Relaxed structures from a DFT study of a Si dangling bond (backed by two Si and one Ge) near the interface of HfO2/SiO2 on Si0.5Ge0.5(001) strained to Si

They can include metastable forms and reference structures, such as a clean host or a free molecule. Learned potentials proposed many of the starting structures, and made any amorphous part.

A reaction's end (Ge40H5Hf33O130Si82, charge +1), relaxed in r2SCAN:
290
Lattice="10.8885 0 0 0 10.8885 0 1.0953 -0.3708 38.3968" pbc="T T T"
O 2.812 2.781 0.031
Si 4.018 3.877 0.144
O 8.309 8.143 0.069
Si 9.471 9.281 0.126
Si 1.98 7.063 0.221
Si 3.999 9.487 0.205
Si 1.563 1.771 0.277
Si 9.166 3.378 0.344
Si 7.146 7.056 0.34
Si 7.409 1.724 0.414
H 8.732 4.922 0.445
Si 0.22 8.126 1.42
Si 2.802 0.118 1.496
Si 5.615 2.739 1.518
Ge 5.557 8.299 1.538
Si 8.492 0.033 1.579
Si 3.043 5.514 1.566
Ge 0.08 2.816 1.755
Si 8.198 5.589 1.836
Si 4.244 1.377 2.916
Ge 1.554 9.513 2.891
Ge 1.584 4.242 2.999
Ge 4.333 6.848 3.029
Si 9.821 6.843 2.974
Ge 7.02 9.613 2.958
Ge 9.755 1.298 3.136
Ge 6.947 4.011 3.05
Si 2.923 2.751 4.314
Si 8.386 8.186 4.32
Si 5.586 0.033 4.356
Si 0.19 5.502 4.441
Si 2.938 8.222 4.366
Si 8.382 2.713 4.45
Ge 5.67 5.483 4.475
Ge 0.276 10.826 4.468
Ge 1.624 1.414 5.814
Ge 6.976 1.359 5.783
Ge 4.213 4.095 5.793
Si 9.733 4.102 5.807
Ge 1.588 6.862 5.784
Ge 7.082 6.869 5.836
Ge 9.689 9.509 5.814
Si 4.281 9.554 5.786
Si 2.963 0.024 7.203
Si 8.36 0.028 7.189
Ge 5.622 2.745 7.203
Si 11.07 2.734 7.198
Si 2.923 5.506 7.199
Si 8.408 5.452 7.215
Si 5.625 8.197 7.197
Ge 11.083 8.167 7.238
Ge 4.276 1.384 8.646
Si 9.707 1.369 8.58
Ge 1.574 4.115 8.575
Ge 7.008 4.118 8.617
Si 4.287 6.82 8.594
Ge 7.032 9.54 8.594
Ge 1.58 9.57 8.618
Ge 9.711 6.805 8.666
Ge 5.689 0.027 10.044
Si 11.014 -0.007 9.979
Si 8.355 2.704 9.983
Si 2.956 2.813 10.005
Si 5.609 5.461 10.007
Si 2.958 8.18 9.984
Si 8.368 8.201 10.046
Ge 11.099 5.437 10.067
Ge 1.557 1.38 11.249
Ge 9.638 4.071 11.419
Ge 6.984 6.813 11.404
Ge 1.605 6.859 11.432
Ge 4.312 9.521 11.419
Ge 7.048 1.395 11.507
Si 4.31 4.122 11.457
Si 9.697 9.547 11.454
Si 2.936 0.092 12.652
Ge 11.056 2.645 12.719
Si 2.986 5.517 12.829
Si 8.315 5.47 12.828
Si 11.068 8.192 12.81
Si 8.347 -0.046 12.923
Si 5.634 2.751 12.885
Ge 5.679 8.177 12.92
Ge 1.562 4.081 14.024
Ge 1.629 9.613 14.041
Si 4.255 1.318 14.163
Si 9.706 6.825 14.172
Ge 9.754 1.289 14.264
Ge 6.977 4.124 14.321
Ge 4.216 6.882 14.384
Ge 7.041 9.528 14.487
Si 2.648 2.514 15.379
Si 10.91 5.226 15.361
Si 0.553 0.19 15.521
Si 8.711 2.979 15.505
Si 3.274 8.794 15.537
Si 5.063 10.444 15.526
Si 5.848 5.772 15.661
Si 8.27 7.835 15.775
O 1.575 1.4 15.915
O 9.826 4.109 15.951
O 7.062 6.783 16.07
H 0.775 5.876 16.454
O 3.103 3.305 16.721
O 8.175 2.208 16.835
H 5.304 0.04 16.915
O 11.216 10.268 16.926
O 2.502 8.679 17.005
O 5.131 5.422 17.073
O 8.958 8.065 17.251
Si 1.302 9.365 17.884
O 6.496 3.56 18.232
Si 7.877 2.721 18.345
Si 2.616 3.366 18.27
O 10.057 5.897 18.317
O 1.092 3.967 18.37
Si 5.328 4.649 18.472
Si 9.816 7.487 18.519
O 11.252 8.232 18.549
O 9.255 3.459 18.817
O 2.698 1.88 18.875
O 3.84 4.198 18.963
Si 10.534 4.48 18.969
O 1.988 10.248 19.048
O 7.467 1.499 19.292
O 5.954 5.58 19.637
Si 2.095 0.762 19.859
O 9.027 7.738 19.942
O 0.596 1.288 20.22
O 6.692 10.07 20.306
O 10.766 4.723 20.538
Si 7.558 0.544 20.581
O 9.156 0.26 20.754
Si 6.413 5.186 21.144
O 2.967 0.593 21.202
Si 10.414 1.036 21.38
O 7.861 4.529 21.395
Si 9.225 7.991 21.54
Hf 6.026 8.801 21.64
O 5.315 4.148 21.773
O 6.412 6.659 21.844
O 10.401 8.949 21.893
O 7.106 1.209 21.974
O 3.287 5.755 21.99
Hf 9.748 4.466 22.149
O 10.054 2.418 22.226
O 4.176 8.231 22.212
O 9.349 6.58 22.393
O 7.889 8.573 22.373
O 2.876 3.143 22.5
Si 3.918 4.362 22.524
O 1.578 7.691 22.475
O 11.064 0.278 22.66
Si 3.042 7.181 22.696
O 5.42 10.278 22.903
Hf 3.175 1.034 23.118
Hf 0.719 9.23 23.442
O 11.319 4.815 23.468
O 2.608 9.955 23.612
Hf 7.612 6.638 23.658
Hf 6.605 0.85 23.862
O 4.929 1.958 23.912
O 1.613 1.811 24.06
O 6.498 5.01 24.147
O 3.867 4.598 24.181
Hf 10.458 1.538 24.279
O 8.432 1.982 24.333
O 8.887 4.865 24.271
O 3.373 7.205 24.373
O 5.908 7.617 24.367
Hf 4.464 9.191 24.449
Hf 1.871 3.826 24.497
O 11.489 7.826 24.982
Hf 10.457 6.03 25.057
O 8.76 7.452 25.112
O 10.66 10.6 25.058
O 6.244 10.146 25.218
Hf 7.531 3.607 25.337
Hf 5.066 5.925 25.309
O 3.74 0.336 25.383
O 11.021 3.073 25.582
O 1.405 5.477 25.792
O 6.606 1.67 25.875
Hf 4.568 2.2 26.046
O 2.74 3.008 26.225
O 5.615 4.012 26.259
Hf 2.18 7.315 26.332
O 3.74 8.77 26.354
O 6.725 6.271 26.65
O 3.784 6.021 26.835
O 8.63 9.765 26.847
O 9.814 5.99 26.932
Hf 6.847 -0.249 27.08
Hf 8.324 7.582 27.105
Hf 10.548 10.418 27.108
O 1.479 0.773 27.178
O 8.02 3.751 27.233
O 1.303 9.116 27.193
Hf 3.045 10.472 27.224
O 9.948 1.45 27.359
Hf 0.96 2.713 27.474
O 4.711 0.89 27.681
O 6.523 8.811 27.883
Hf 6.53 4.91 28.211
O 9.997 7.937 28.347
O 1.959 6.893 28.395
O 7.288 1.127 28.519
O 10.413 3.907 28.531
O 2.261 3.782 28.647
Hf 8.898 2.49 28.7
O 4.924 3.66 28.778
Hf 3.397 5.465 28.812
O 8.047 6.162 28.872
Hf 9.978 5.85 29.069
O 5.242 6.38 29.172
O 2.795 9.708 29.188
O 10.642 10.327 29.199
Hf 0.857 8.507 29.297
Hf 5.616 1.873 29.521
O 0.945 1.859 29.681
O 7.315 3.462 29.73
Hf 5.788 8.316 29.706
O 5.428 10.471 29.983
O 3.75 1.497 30.232
O 11.086 6.935 30.447
Hf 2.377 2.961 30.523
O 9.294 1.874 30.602
O 2.926 5.108 30.708
O 7.397 8.171 30.696
Hf 3.625 10.35 30.838
Hf 10.918 0.483 30.904
O 9.551 4.659 31.066
O 4.428 8.456 31.216
O 0.95 9.357 31.211
O 5.87 2.498 31.567
Hf 7.944 3.236 31.711
O 1.964 0.852 31.94
O 1.072 3.685 31.978
Si 10.592 4.5 32.278
Si 7.729 8.394 32.259
O 3.517 3.375 32.402
O 7.107 4.919 32.424
O 9.192 7.846 32.54
Hf 11.183 7.862 32.451
O 9.9 0.08 32.601
O 2.412 7.205 32.587
O 7.472 9.948 32.607
Si 4.848 2.596 32.835
Hf 2.525 5.178 32.773
O 7.828 1.703 32.965
O 11.248 5.807 32.953
O 3.243 9.83 33.025
O 6.53 7.584 33.099
Si 8.421 0.234 33.224
O 4.281 1.119 33.235
Si 2.773 0.464 33.317
O 4.751 5.936 33.278
Hf 4.081 7.943 33.269
O 9.773 3.583 33.386
Si 6.399 5.931 33.428
O 5.456 3.319 34.173
O 11.221 8.698 34.262
O 1.957 0.75 34.652
O 2.456 5.187 34.746
O 8.264 0.032 34.851
O 7.205 5.827 34.857
Si 9.996 3.411 35.03
O 3.441 7.612 35.143
O 11.53 2.869 35.365
O 8.823 2.467 35.596
O 9.655 4.873 35.627
O 9.289 7.44 35.601
Si 1.974 1.947 35.748
O 3.504 2.529 35.673
Si 5.129 2.792 35.688
Si 10.787 8.12 35.688
O 6.21 1.563 35.841
Si 8.514 6.032 35.8
Si 2.471 6.446 35.752
Si 7.815 1.211 35.851
O 11.854 6.97 36.084
O 5.461 3.791 36.946
O 10.838 9.215 36.934
O 1.847 1.289 37.235
O 2.907 5.876 37.225
O 7.92 5.944 37.326
O 8.126 0.713 37.359
H 10.81 3.368 37.425
H 5.718 9.659 37.368
O 4.002 7.971 38.191

A reaction's end (Ge40H5Hf33O130Si82, charge +1), relaxed in r2SCAN:
290
Lattice="10.8885 0 0 0 10.8885 0 1.0953 -0.3708 38.3968" pbc="T T T"
O 2.83 2.762 0.021
O 8.314 8.12 0.057
Si 9.471 9.262 0.127
Si 4.025 3.871 0.153
Si 1.974 7.053 0.231
Si 4.026 9.447 0.216
Si 1.6 1.73 0.268
Si 7.183 6.996 0.338
Si 7.407 1.727 0.439
Si 9.029 3.566 0.71
Si 0.212 8.111 1.434
Si 2.83 0.091 1.502
Si 5.617 2.748 1.544
Ge 5.59 8.25 1.536
Si 8.488 0.023 1.578
Si 3.039 5.503 1.574
Ge 0.126 2.794 1.73
Si 8.285 5.491 1.736
Si 4.247 1.375 2.925
Ge 1.548 9.51 2.891
Ge 1.584 4.23 3.008
Ge 4.329 6.844 3.034
Si 9.79 6.822 2.969
Ge 7.017 9.602 2.958
Ge 9.743 1.308 3.127
Ge 6.935 4.06 3.071
Si 2.925 2.748 4.324
Si 8.391 8.184 4.318
Si 5.587 0.027 4.358
Si 8.364 2.727 4.447
Si 0.179 5.5 4.433
Si 2.932 8.222 4.366
Ge 5.647 5.49 4.503
Ge 0.274 10.836 4.463
Ge 1.62 1.416 5.819
Ge 6.975 1.357 5.782
Ge 4.204 4.093 5.811
Si 9.729 4.102 5.806
Ge 1.58 6.857 5.78
Ge 7.079 6.878 5.838
Ge 9.681 9.515 5.809
Si 4.276 9.553 5.787
Si 2.959 0.023 7.204
Si 8.358 0.031 7.191
Ge 5.622 2.743 7.206
Si 11.064 2.736 7.201
Si 2.912 5.508 7.207
Si 8.403 5.454 7.213
Si 5.621 8.199 7.2
Ge 11.08 8.173 7.231
Ge 4.272 1.384 8.647
Si 9.703 1.371 8.583
Ge 1.565 4.117 8.581
Ge 7.006 4.12 8.617
Si 4.282 6.822 8.596
Ge 7.028 9.544 8.595
Ge 1.575 9.57 8.618
Ge 9.707 6.811 8.662
Ge 5.685 0.029 10.046
Si 11.011 -0.006 9.979
Si 8.351 2.707 9.984
Si 2.952 2.815 10.005
Si 5.605 5.462 10.007
Si 2.955 8.182 9.986
Si 8.365 8.204 10.045
Ge 11.092 5.443 10.068
Ge 1.554 1.381 11.249
Ge 9.633 4.075 11.42
Ge 6.98 6.816 11.403
Ge 1.601 6.863 11.434
Ge 4.308 9.523 11.42
Ge 7.044 1.398 11.508
Si 4.306 4.124 11.457
Si 9.692 9.55 11.454
Si 2.932 0.095 12.653
Ge 11.053 2.648 12.718
Si 2.982 5.519 12.829
Si 8.311 5.474 12.828
Si 11.064 8.196 12.811
Si 8.343 -0.043 12.923
Si 5.63 2.754 12.885
Ge 5.676 8.179 12.92
Ge 1.558 4.083 14.024
Ge 1.625 9.616 14.042
Si 4.251 1.32 14.163
Si 9.702 6.828 14.172
Ge 9.75 1.293 14.264
Ge 6.974 4.128 14.32
Ge 4.213 6.884 14.384
Ge 7.037 9.531 14.486
Si 2.645 2.516 15.378
Si 10.907 5.229 15.36
Si 0.55 0.194 15.522
Si 8.708 2.983 15.502
Si 3.27 8.795 15.537
Si 5.059 10.446 15.526
Si 5.846 5.774 15.66
Si 8.265 7.838 15.775
O 1.571 1.405 15.918
O 9.823 4.113 15.952
O 7.058 6.785 16.074
H 0.772 5.879 16.453
O 3.102 3.308 16.72
O 8.17 2.215 16.833
H 5.301 0.041 16.916
O 11.213 10.271 16.927
O 2.498 8.679 17.005
O 5.131 5.42 17.073
O 8.955 8.067 17.252
Si 1.299 9.366 17.882
O 6.492 3.558 18.243
Si 7.875 2.722 18.344
Si 2.614 3.368 18.267
O 10.056 5.899 18.317
O 1.09 3.967 18.37
Si 5.325 4.651 18.472
Si 9.814 7.489 18.517
O 11.249 8.234 18.551
O 9.253 3.461 18.819
O 2.699 1.882 18.873
O 3.836 4.201 18.964
Si 10.532 4.481 18.966
O 1.986 10.248 19.048
O 7.472 1.496 19.287
O 5.95 5.584 19.637
Si 2.095 0.763 19.855
O 9.024 7.736 19.942
O 0.596 1.292 20.217
O 6.695 10.069 20.303
O 10.765 4.725 20.537
Si 7.56 0.543 20.576
O 9.158 0.259 20.754
Si 6.412 5.185 21.141
O 2.967 0.595 21.198
Si 10.416 1.036 21.376
O 7.86 4.53 21.395
Si 9.224 7.99 21.539
Hf 6.028 8.799 21.634
O 5.316 4.146 21.771
O 6.41 6.658 21.845
O 10.399 8.949 21.894
O 7.107 1.209 21.969
O 3.288 5.754 21.989
Hf 9.748 4.466 22.145
O 10.054 2.417 22.225
O 4.177 8.23 22.216
O 9.35 6.579 22.395
O 7.887 8.571 22.372
O 2.874 3.143 22.498
Si 3.918 4.361 22.521
O 1.578 7.691 22.472
O 11.069 0.278 22.656
Si 3.042 7.18 22.694
O 5.424 10.274 22.898
Hf 3.172 1.034 23.113
Hf 0.719 9.23 23.438
O 11.319 4.815 23.466
O 2.61 9.955 23.609
Hf 7.611 6.635 23.655
Hf 6.605 0.848 23.856
O 4.928 1.956 23.906
O 1.613 1.811 24.06
O 6.498 5.007 24.148
O 3.868 4.596 24.18
Hf 10.459 1.538 24.274
O 8.433 1.981 24.33
O 8.887 4.863 24.27
O 3.372 7.202 24.371
O 5.908 7.613 24.369
Hf 4.465 9.189 24.443
Hf 1.871 3.826 24.493
O 11.489 7.826 24.979
Hf 10.457 6.029 25.053
O 8.758 7.451 25.11
O 10.66 10.6 25.053
O 6.244 10.145 25.214
Hf 7.532 3.605 25.334
Hf 5.066 5.923 25.308
O 3.74 0.336 25.381
O 11.021 3.073 25.579
O 1.405 5.477 25.79
O 6.605 1.669 25.87
Hf 4.567 2.2 26.039
O 2.74 3.008 26.223
O 5.615 4.01 26.261
Hf 2.18 7.315 26.327
O 3.74 8.77 26.349
O 6.724 6.271 26.652
O 3.784 6.021 26.834
O 8.63 9.763 26.843
O 9.813 5.989 26.93
Hf 6.848 -0.25 27.073
Hf 8.323 7.581 27.102
Hf 10.549 10.417 27.102
O 1.479 0.773 27.176
O 8.02 3.752 27.231
O 1.304 9.116 27.189
Hf 3.047 10.472 27.218
O 9.949 1.448 27.354
Hf 0.961 2.713 27.469
O 4.711 0.892 27.677
O 6.523 8.813 27.883
Hf 6.53 4.911 28.211
O 9.998 7.936 28.343
O 1.958 6.893 28.391
O 7.287 1.124 28.514
O 10.412 3.906 28.529
O 2.261 3.785 28.644
Hf 8.898 2.488 28.691
O 4.923 3.665 28.785
Hf 3.398 5.467 28.809
O 8.049 6.159 28.874
Hf 9.981 5.851 29.063
O 5.243 6.385 29.173
O 2.799 9.705 29.183
O 10.643 10.326 29.194
Hf 0.858 8.506 29.292
Hf 5.615 1.869 29.517
O 0.946 1.862 29.679
O 7.315 3.458 29.725
Hf 5.789 8.322 29.707
O 5.425 10.474 29.981
O 3.75 1.497 30.227
O 11.087 6.935 30.443
Hf 2.381 2.963 30.518
O 9.293 1.87 30.595
O 2.922 5.112 30.704
O 7.401 8.188 30.695
Hf 3.62 10.35 30.835
Hf 10.92 0.484 30.897
O 9.557 4.65 31.074
O 4.432 8.464 31.223
O 0.957 9.357 31.205
O 5.878 2.482 31.567
Hf 7.946 3.232 31.699
O 1.969 0.85 31.928
O 1.084 3.682 31.984
Si 10.606 4.5 32.28
Si 7.735 8.401 32.259
O 3.532 3.379 32.391
O 7.099 4.916 32.399
Hf 11.189 7.864 32.448
O 9.198 7.85 32.534
O 9.909 0.083 32.6
O 2.419 7.208 32.587
O 7.48 9.952 32.624
Si 4.855 2.592 32.834
Hf 2.541 5.181 32.771
O 7.845 1.712 32.97
O 11.258 5.81 32.95
O 3.235 9.832 33.034
O 6.536 7.583 33.093
Si 8.434 0.24 33.231
O 4.277 1.12 33.236
Si 2.768 0.469 33.311
O 4.754 5.938 33.272
Hf 4.083 7.949 33.274
O 9.8 3.587 33.402
Si 6.403 5.93 33.409
O 5.46 3.313 34.174
O 11.23 8.701 34.259
O 1.93 0.783 34.627
O 2.459 5.177 34.746
O 7.226 5.809 34.826
O 8.284 0.048 34.86
Si 10.002 3.416 35.037
O 3.443 7.603 35.146
O 11.518 2.879 35.467
O 8.823 2.49 35.607
O 9.292 7.439 35.578
O 3.509 2.525 35.673
Si 5.135 2.792 35.693
O 9.672 4.875 35.659
Si 10.791 8.119 35.683
O 6.218 1.563 35.845
Si 1.983 1.94 35.76
Si 8.513 6.038 35.79
Si 2.471 6.437 35.755
Si 7.825 1.224 35.858
O 11.849 6.957 36.071
O 10.841 9.203 36.933
O 5.464 3.79 36.95
O 1.874 1.253 37.231
O 2.89 5.866 37.231
O 7.899 5.955 37.299
O 8.16 0.75 37.367
H 5.732 9.628 37.375
H 11.106 3.595 37.614
H 10.53 4.148 37.582
O 4.009 7.95 38.197

A reaction's end (Ge40H5Hf33O130Si82, charge +1), relaxed in r2SCAN:
290
Lattice="10.8885 0 0 0 10.8885 0 1.0953 -0.3708 38.3968" pbc="T T T"
O 2.892 2.735 0.014
Si 4.069 3.862 0.148
O 8.348 8.085 0.072
Si 9.485 9.245 0.12
Si 1.697 1.668 0.243
Si 1.988 7.045 0.217
Si 4.091 9.394 0.202
Si 8.896 3.679 0.31
Si 7.247 6.929 0.35
Si 7.44 1.75 0.408
H 10.412 3.336 0.534
Si 0.233 8.105 1.427
Si 2.907 0.041 1.492
Si 8.48 0.015 1.541
Ge 5.637 8.194 1.526
Si 5.655 2.754 1.552
Si 3.069 5.5 1.557
Si 8.319 5.406 1.755
Ge 0.328 2.628 1.884
Si 4.276 1.375 2.918
Si 9.807 6.801 2.95
Ge 1.552 9.52 2.879
Ge 7.026 9.589 2.944
Ge 1.64 4.263 3.036
Ge 4.328 6.852 3.037
Ge 9.669 1.311 3.12
Ge 6.911 4.088 3.1
Si 2.956 2.736 4.339
Si 8.403 8.168 4.301
Ge 0.266 -0.032 4.441
Si 5.602 0.019 4.353
Si 0.188 5.507 4.441
Si 2.929 8.234 4.364
Si 8.342 2.758 4.458
Ge 5.628 5.499 4.52
Ge 1.619 1.417 5.816
Ge 6.984 1.35 5.784
Ge 4.21 4.097 5.835
Si 9.738 4.103 5.811
Ge 1.593 6.861 5.784
Ge 7.081 6.882 5.835
Ge 9.687 9.511 5.792
Si 4.283 9.555 5.785
Si 2.961 0.022 7.202
Si 8.367 0.023 7.189
Ge 5.633 2.738 7.213
Si 11.07 2.737 7.205
Si 2.911 5.507 7.22
Si 8.407 5.459 7.211
Si 5.628 8.204 7.202
Ge 11.087 8.178 7.227
Ge 4.272 1.387 8.648
Si 9.708 1.368 8.582
Ge 1.562 4.12 8.591
Ge 7.015 4.122 8.62
Si 4.29 6.824 8.598
Ge 7.031 9.547 8.598
Ge 1.581 9.571 8.62
Ge 9.708 6.817 8.659
Ge 5.686 0.033 10.048
Si 11.016 -0.006 9.981
Si 8.357 2.706 9.986
Si 2.954 2.818 10.009
Si 5.61 5.463 10.009
Si 2.959 8.183 9.987
Si 8.366 8.207 10.047
Ge 11.088 5.449 10.072
Ge 1.557 1.382 11.252
Ge 9.634 4.076 11.424
Ge 6.984 6.817 11.406
Ge 1.603 6.865 11.435
Ge 4.311 9.525 11.422
Ge 7.046 1.401 11.51
Si 4.31 4.127 11.46
Si 9.695 9.551 11.456
Si 2.935 0.096 12.656
Ge 11.056 2.65 12.721
Si 2.984 5.521 12.83
Si 8.312 5.474 12.833
Si 11.067 8.197 12.813
Si 8.345 -0.042 12.924
Si 5.633 2.756 12.889
Ge 5.678 8.181 12.922
Ge 1.561 4.086 14.026
Ge 1.626 9.618 14.044
Si 4.253 1.322 14.166
Si 9.704 6.829 14.175
Ge 9.751 1.295 14.265
Ge 6.974 4.13 14.326
Ge 4.214 6.887 14.385
Ge 7.039 9.533 14.488
Si 2.646 2.518 15.381
Si 10.909 5.231 15.364
Si 0.55 0.195 15.524
Si 8.709 2.984 15.507
Si 3.271 8.798 15.54
Si 5.061 10.448 15.529
Si 5.845 5.777 15.664
Si 8.267 7.839 15.777
O 1.572 1.406 15.918
O 9.825 4.114 15.953
O 7.058 6.788 16.074
H 0.775 5.88 16.456
O 3.1 3.311 16.723
O 8.173 2.213 16.837
H 5.304 0.043 16.918
O 11.213 10.273 16.928
O 2.499 8.683 17.007
O 5.125 5.429 17.075
O 8.956 8.07 17.252
Si 1.299 9.37 17.886
O 6.494 3.568 18.23
Si 7.873 2.727 18.346
Si 2.613 3.37 18.272
O 10.055 5.902 18.317
O 1.089 3.971 18.373
Si 5.324 4.655 18.473
Si 9.813 7.491 18.52
O 11.249 8.236 18.552
O 9.252 3.464 18.819
O 2.696 1.884 18.876
O 3.837 4.203 18.965
Si 10.53 4.485 18.971
O 1.985 10.252 19.05
O 7.46 1.507 19.293
O 5.95 5.585 19.638
Si 2.092 0.767 19.861
O 9.022 7.74 19.942
O 0.593 1.295 20.22
O 6.689 10.075 20.305
O 10.762 4.73 20.54
Si 7.554 0.549 20.58
O 9.153 0.267 20.75
Si 6.409 5.191 21.145
O 2.964 0.598 21.203
Si 10.41 1.041 21.378
O 7.856 4.534 21.396
Si 9.22 7.995 21.54
Hf 6.022 8.806 21.64
O 5.311 4.152 21.772
O 6.407 6.664 21.845
O 10.396 8.954 21.891
O 7.104 1.212 21.974
O 3.282 5.76 21.988
Hf 9.744 4.471 22.15
O 10.049 2.423 22.225
O 4.171 8.236 22.21
O 9.344 6.585 22.395
O 7.884 8.578 22.373
O 2.871 3.148 22.5
Si 3.913 4.367 22.523
O 1.573 7.696 22.472
O 11.059 0.282 22.659
Si 3.038 7.187 22.694
O 5.415 10.283 22.902
Hf 3.171 1.039 23.12
Hf 0.714 9.234 23.44
O 11.315 4.82 23.468
O 2.604 9.959 23.611
Hf 7.607 6.643 23.658
Hf 6.6 0.854 23.862
O 4.925 1.964 23.912
O 1.607 1.816 24.059
O 6.494 5.014 24.146
O 3.862 4.604 24.18
Hf 10.453 1.542 24.278
O 8.428 1.987 24.333
O 8.883 4.869 24.27
O 3.368 7.21 24.37
O 5.904 7.621 24.366
Hf 4.459 9.196 24.448
Hf 1.867 3.831 24.496
O 11.483 7.83 24.979
Hf 10.452 6.034 25.056
O 8.754 7.456 25.112
O 10.653 10.604 25.055
O 6.239 10.15 25.217
Hf 7.526 3.611 25.336
Hf 5.062 5.929 25.308
O 3.735 0.342 25.382
O 11.016 3.078 25.58
O 1.4 5.482 25.791
O 6.602 1.674 25.875
Hf 4.563 2.205 26.047
O 2.735 3.012 26.223
O 5.61 4.016 26.259
Hf 2.175 7.321 26.328
O 3.735 8.776 26.352
O 6.72 6.274 26.65
O 3.78 6.028 26.831
O 8.623 9.768 26.846
O 9.808 5.992 26.931
Hf 6.841 -0.246 27.079
Hf 8.317 7.586 27.105
Hf 10.542 10.421 27.106
O 1.473 0.777 27.174
O 8.015 3.755 27.233
O 1.298 9.12 27.19
Hf 3.04 10.477 27.223
O 9.942 1.453 27.356
Hf 0.954 2.716 27.471
O 4.707 0.892 27.68
O 6.514 8.815 27.883
Hf 6.524 4.913 28.212
O 9.991 7.941 28.345
O 1.956 6.901 28.391
O 7.282 1.127 28.52
O 10.407 3.908 28.529
O 2.255 3.792 28.64
Hf 8.892 2.492 28.697
O 4.918 3.661 28.779
Hf 3.393 5.474 28.807
O 8.042 6.164 28.872
Hf 9.973 5.852 29.065
O 5.239 6.386 29.17
O 2.788 9.714 29.187
O 10.639 10.332 29.197
Hf 0.851 8.511 29.295
Hf 5.612 1.873 29.523
O 0.947 1.862 29.678
O 7.31 3.463 29.73
Hf 5.779 8.325 29.707
O 5.418 10.474 29.986
O 3.746 1.497 30.233
O 11.081 6.937 30.441
Hf 2.381 2.968 30.512
O 9.292 1.874 30.598
O 2.927 5.118 30.702
O 7.393 8.187 30.69
Hf 3.613 10.353 30.841
Hf 10.916 0.488 30.903
O 9.546 4.657 31.062
O 4.416 8.462 31.217
O 0.945 9.358 31.209
O 5.866 2.499 31.567
Hf 7.942 3.234 31.709
O 1.96 0.852 31.945
O 1.08 3.689 31.961
Si 10.596 4.491 32.267
Si 7.722 8.397 32.256
O 3.517 3.38 32.392
O 7.106 4.916 32.432
Hf 11.175 7.858 32.446
O 9.183 7.842 32.535
O 9.895 0.082 32.598
O 2.403 7.21 32.586
O 7.469 9.947 32.621
Si 4.845 2.601 32.836
Hf 2.526 5.182 32.765
O 11.243 5.802 32.943
O 7.818 1.702 32.96
O 3.237 9.837 33.038
O 6.516 7.585 33.083
Si 8.419 0.237 33.227
O 4.274 1.128 33.243
Si 2.766 0.473 33.325
O 4.738 5.938 33.267
Hf 4.07 7.948 33.27
O 9.802 3.535 33.361
Si 6.386 5.935 33.421
O 5.446 3.33 34.173
O 11.215 8.699 34.256
O 1.951 0.773 34.66
O 2.443 5.179 34.739
O 8.271 0.05 34.857
O 7.174 5.851 34.858
Si 9.994 3.412 35.014
O 3.427 7.604 35.142
O 11.508 2.867 35.436
O 9.655 4.911 35.507
O 8.796 2.501 35.585
O 9.269 7.461 35.592
O 3.498 2.55 35.689
Si 5.126 2.804 35.69
Si 2.454 6.436 35.747
Si 10.776 8.119 35.679
Si 7.806 1.23 35.847
O 6.197 1.565 35.83
Si 1.971 1.956 35.772
Si 8.508 6.043 35.77
O 11.836 6.96 36.071
O 5.484 3.799 36.947
O 10.838 9.205 36.932
O 2.887 5.866 37.221
O 1.885 1.275 37.261
O 7.965 5.894 37.306
O 8.117 0.751 37.359
H 10.311 3.868 37.388
H 5.785 9.587 37.363
O 4.04 7.931 38.19
